DFT results

Crystal	Symmetry	System	measured	Method	Remark	Result
B2 nickel monoaluminide	Pm-3m, no. 221	-1% uniaxial deformation along [110]	unstrained NiAl (Pm-3m): density = 5.869 g/cm³	DFT (r2SCAN)	-	density 6.093 g/cm3; average nearest-neighbor distance 2.468 Å; shortest center-to-vertex distance in the Al coordination polyhedron 2.468 Å; largest Al–ligand distance in the first coordination shell 2.483 Å; mean strain normal to the load axis 0.257 %
AgSbS	Pmn21	-	-	DFT-PBEsol	-	volume 22.4 Å3/atom
K2SrIn	P4/mmm, no. 123	-	-	r2SCAN+SOC	-	volume 50.9 Å3/atom
SrMgAg2Zn2	P-3m1	-	-	DFT (r2SCAN)	-	volume 21.7 Å3/atom
NaHf2N3	P-3m1, no. 164	+1% biaxial (0001) strain at constant perpendicular cell length	-	vdW-DF3-opt2	-	frequency of the lowest Γ-point optical mode (negative values denote imaginary frequencies) 66.15 1/cm
Ag2ZnGeSe2S2	C2, no. 5	-	-	TASK	-	conduction-band effective mass 0.20 m0
ScInS2	P63/mmc	-3% biaxial strain in the (0001) plane	-	PET-OMAD-S (machine-learned potential)	without LO-TO splitting	highest optical phonon frequency at Γ 369 1/cm
Cr2MoVN4	P3m1, no. 156	+1.6% isotropic strain within the (0001) plane	-	MACE-MPA-0 (machine-learned potential)	-	volume 9.1 Å3/atom
SnPbGe4S2Te4	Cm	-	-	hybrid DFT (HSE06)	-	frequency of the lowest Γ-point optical mode (negative values denote imaginary frequencies) 41.80 1/cm
Au3Li	Pm-3m, no. 221	at the lattice parameters of Au3Cu	-	MACE-MPA-0 (machine-learned potential)	without LO-TO splitting	highest optical phonon frequency at Γ 264 1/cm
potassium uranate	I4/mmm, no. 139	-	-	BLYP	-	mean high-frequency relative permittivity 3.772; static refractive index n(0) averaged over directions 1.942; ne − no -0.279
TiTa5C6	P-3m1, no. 164	-	-	PET-OMat-S (machine-learned potential)	without LO-TO splitting	highest optical phonon frequency at Γ 667 1/cm
Zr2TiAu	P4/mmm	+1.6% biaxial strain in the (100) plane	-	EAM (force field)	-	volume 21.2 Å3/atom
Ru2Ga2Ge	P-3m1, no. 164	-	-	r2SCAN+D3(BJ)-ATM	-	volume 15.4 Å3/atom
BeZn3S4	Amm2	-	-	DFT-PBEsol	-	ε(0) 8.7
ScIn2AlN4	Cmmm	-	-	DFT-PBEsol	doubtful: two programs disagree under PBEsol	harmonic mean of the directional hole effective masses 0.444 m0
TaMoW2	Fm-3m, no. 225	-	-	DFT-PBEsol	-	bulk elastic modulus 285 GPa
HfZrGe2O8	Cm, no. 8	at 20 gigapascals	-	DFT-PBEsol	-	volume 11.2 Å3/atom
ScAgNiSn	F-43m, no. 216	-	-	DFT-PBEsol	without LO-TO splitting	highest optical phonon frequency at Γ 216 1/cm
kesterite Ag2ZnSiSe4	-	-	-	DFT-PBEsol	-	harmonic mean of the directional hole effective masses 0.278 m0; Hill-averaged shear modulus GH 17.46 GPa; Young's modulus E in the Hill approximation 47.86 GPa; elastic constant C11 81.12 GPa; elastic constant C12 55.16 GPa; elastic constant C13 53.48 GPa
LaTiPt2Ge2	P-3m1, no. 164	-	-	DFT (r2SCAN)	-	ΔEf -1.04 eV/atom
TiNbCoAl5	P4/mmm, no. 123	-	-	DFT-PBEsol	-	ρ(300 K) 46.2 μΩ·cm
Al4NAs3	Amm2, no. 38	+1% isotropic strain within the (010) plane	-	PET-OMAD-S (machine-learned potential)	-	volume 19.4 Å3/atom
AgTlGeBr6	P312, no. 149	-	-	TASK	-	conduction-band effective mass 1.24 m0
PdCu2	C2/m	at 4 GPa	-	DFT-PBEsol	without LO-TO splitting	highest optical phonon frequency at Γ 263 1/cm
C4Ge3Si3	Imm2, no. 44	-	-	DFT (r2SCAN)	-	ΔEf 0.45 eV/atom
MgCdSe2	P4/mmm, no. 123	-	-	rev-vdW-DF2	-	density of states N(E) averaged over approximately EF ± 0.2 eV 0.173 states/eV per atom; average vF 3.262 10⁵ m/s
Rb2CaZnF6	Fm-3m, no. 225	-	-	r2SCAN+D4	without LO-TO splitting	highest optical phonon frequency at Γ 501 1/cm
GeSH2	Cm, no. 8	-	-	optB88-vdW	-	volume 19.7 Å3/atom
BaCu3	R-3m, no. 166	at the lattice parameters of BaPt3	-	vdW-DF-cx	doubtful	average vF 5.552 10⁵ m/s
AuSiAs	R3m	-	-	DFT-PBEsol	-	bulk elastic modulus 72 GPa
Pt2S2SeTe	Pm, no. 6	-	-	rVV10	-	volume 21.3 Å3/atom